Computed values

zirconium diboride [P6/mmm, no. 191], manganese diffusing by the vacancy mechanism, Zr sublattice, paired with V_Zr, rich limits at the elemental references or the onset of spontaneous vacancy formation, other compounds not considered | optB86b-vdW on r2SCAN geometries (remark: the same calculation in r2SCAN missed its lab check; may not be converged with the cell's size; diffusion in real samples may be far faster) | diffusion activation energy at the equilibrium vacancy concentration under Zr-rich conditions: 10.26 eV | diffusion activation energy at the equilibrium vacancy concentration under B-rich conditions: 7.10 eV
hafnium monocarbide [Fm-3m, no. 225], osmium diffusing by the vacancy mechanism, C sublattice, paired with V_C, rich limits at the elemental references or the onset of spontaneous vacancy formation, other compounds not considered | optB86b-vdW on r2SCAN geometries (remark: the same calculation in r2SCAN missed its lab check; diffusion in real samples may be far faster) | diffusion activation energy at the equilibrium vacancy concentration under Hf-rich conditions: 2.14 eV | diffusion activation energy at the equilibrium vacancy concentration under C-rich conditions: 3.55 eV
NiSi [Pnma], Be migration by the vacancy mechanism, on Si's site, paired with a vacancy of Si, axes b < a < c, rich limits set by the pure elements or spontaneous vacancies, ignoring other compounds | DFT (r2SCAN) (remark: this method missed its lab check; diffusion in real samples may be far faster) | diffusion activation energy at the equilibrium vacancy concentration under Ni-rich conditions: 1.75 eV | diffusion activation energy at the equilibrium vacancy concentration under Si-rich conditions: 2.69 eV
cobalt disilicide [Fm-3m, no. 225], cadmium diffusing by the vacancy mechanism, Si sublattice, paired with V_Si, rich limits at the elemental references or the onset of spontaneous vacancy formation, other compounds not considered | optB86b-vdW on r2SCAN geometries (remark: the same calculation in r2SCAN missed its lab check; a structure wasn't relaxed in its final electronic state; diffusion in real samples may be far faster) | diffusion activation energy at the equilibrium vacancy concentration under Co-rich conditions: 2.29 eV | diffusion activation energy at the equilibrium vacancy concentration under Si-rich conditions: 2.96 eV
tungsten carbide [P-6m2, no. 187], platinum diffusing by the vacancy mechanism, W sublattice, paired with V_W, rich limits at the elemental references or the onset of spontaneous vacancy formation, other compounds not considered | DFT (r2SCAN) (remark: this method missed its lab check; diffusion in real samples may be far faster) | diffusion activation energy at the equilibrium vacancy concentration under W-rich conditions: 9.65 eV | diffusion activation energy at the equilibrium vacancy concentration under C-rich conditions: 9.19 eV
nickel monoaluminide [Pm-3m, no. 221], scandium diffusing by the vacancy mechanism, Ni sublattice, paired with V_Ni, rich limits at the elemental references or the onset of spontaneous vacancy formation, other compounds not considered | RPBE on r2SCAN geometries (remark: the same calculation in r2SCAN missed its lab check; an upper bound; diffusion in real samples may be far faster) | diffusion activation energy at the equilibrium vacancy concentration under Ni-rich conditions: 3.31 eV | diffusion activation energy at the equilibrium vacancy concentration under Al-rich conditions: 2.27 eV
HfB2 [P6/mmm], Mg migration by the vacancy mechanism, on Hf's site, paired with a vacancy of Hf, rich limits set by the pure elements or spontaneous vacancies, ignoring other compounds | PBEsol on r2SCAN geometries (remark: the same calculation in r2SCAN missed its lab check; may not be converged with the cell's size; diffusion in real samples may be far faster) | diffusion activation energy at the equilibrium vacancy concentration under Hf-rich conditions: 11.34 eV | diffusion activation energy at the equilibrium vacancy concentration under B-rich conditions: 8.11 eV
tantalum monocarbide [Fm-3m, no. 225], sodium diffusing by the vacancy mechanism, Ta sublattice, paired with V_Ta, rich limits at the elemental references or the onset of spontaneous vacancy formation, other compounds not considered | DFT (r2SCAN) (remark: this method missed its lab check; diffusion in real samples may be far faster) | diffusion activation energy at the equilibrium vacancy concentration under Ta-rich conditions: 8.07 eV | diffusion activation energy at the equilibrium vacancy concentration under C-rich conditions: 7.44 eV
Mo3Si [Pm-3n], Au migration by the vacancy mechanism, on Mo's site, paired with a vacancy of Mo, rich limits set by the pure elements or spontaneous vacancies, ignoring other compounds | optB86b-vdW on r2SCAN geometries (remark: the same calculation in r2SCAN missed its lab check; an upper bound; diffusion in real samples may be far faster) | diffusion activation energy at the equilibrium vacancy concentration under Mo-rich conditions: 3.62 eV | diffusion activation energy at the equilibrium vacancy concentration under Si-rich conditions: 3.21 eV
Ni2Al3 [P-3m1], Pt migration by the vacancy mechanism, on Ni's site, paired with a vacancy of Ni, rich limits set by the pure elements or spontaneous vacancies, ignoring other compounds | DFT (r2SCAN) (remark: this method missed its lab check; diffusion in real samples may be far faster) | diffusion activation energy at the equilibrium vacancy concentration under Ni-rich conditions: 4.84 eV | diffusion activation energy at the equilibrium vacancy concentration under Al-rich conditions: 3.24 eV
ditantalum nitride [P-31m, no. 162], hafnium diffusing by the vacancy mechanism, Ta sublattice, paired with V_Ta, rich limits at the elemental references or the onset of spontaneous vacancy formation, other compounds not considered | DFT (r2SCAN) (remark: this method missed its lab check; diffusion in real samples may be far faster) | diffusion activation energy at the equilibrium vacancy concentration under Ta-rich conditions: 6.24 eV | diffusion activation energy at the equilibrium vacancy concentration under N-rich conditions: 4.69 eV
niobium trialuminide [I4/mmm, no. 139], magnesium diffusing by the vacancy mechanism, Al sublattice, paired with V_Al, rich limits at the elemental references or the onset of spontaneous vacancy formation, other compounds not considered | optB86b-vdW on r2SCAN geometries (remark: the same calculation in r2SCAN missed its lab check; diffusion in real samples may be far faster) | diffusion activation energy at the equilibrium vacancy concentration under Nb-rich conditions: 2.60 eV | diffusion activation energy at the equilibrium vacancy concentration under Al-rich conditions: 3.16 eV
RuTi [Pm-3m], In migration by the vacancy mechanism, on Ti's site, paired with a vacancy of Ti, rich limits set by the pure elements or spontaneous vacancies, ignoring other compounds | RPBE on r2SCAN geometries (remark: the same calculation in r2SCAN missed its lab check; an upper bound; diffusion in real samples may be far faster) | diffusion activation energy at the equilibrium vacancy concentration under Ru-rich conditions: 4.39 eV | diffusion activation energy at the equilibrium vacancy concentration under Ti-rich conditions: 5.87 eV
RuAl [Pm-3m], Ti migration by the vacancy mechanism, starting from Ti on Ru's site and a vacancy of Ru, whose lowest pair has Ti moved to Al's site, rich limits set by the pure elements or spontaneous vacancies, ignoring other compounds | PBEsol on r2SCAN geometries (remark: the same calculation in r2SCAN missed its lab check; an upper bound; diffusion in real samples may be far faster) | diffusion activation energy at the equilibrium vacancy concentration under Ru-rich conditions: 3.83 eV | diffusion activation energy at the equilibrium vacancy concentration under Al-rich conditions: 2.58 eV
nickel disilicide [Fm-3m, no. 225], lithium diffusing by the vacancy mechanism, Si sublattice, paired with V_Si, rich limits at the elemental references or the onset of spontaneous vacancy formation, other compounds not considered | DFT (r2SCAN) (remark: this method missed its lab check; may not be converged with the cell's size; an upper bound; diffusion in real samples may be far faster) | diffusion activation energy at the equilibrium vacancy concentration under Ni-rich conditions: 1.68 eV | diffusion activation energy at the equilibrium vacancy concentration under Si-rich conditions: 1.85 eV
Ti2CN [I41/amd], La migration by the vacancy mechanism, an ordered alloy, on Ti's site, paired with a vacancy of Ti | DFT (r2SCAN) (remark: this method missed its lab check; diffusion in real samples may be far faster) | diffusion activation energy at the equilibrium vacancy concentration, bulk Ti reference: 9.39 eV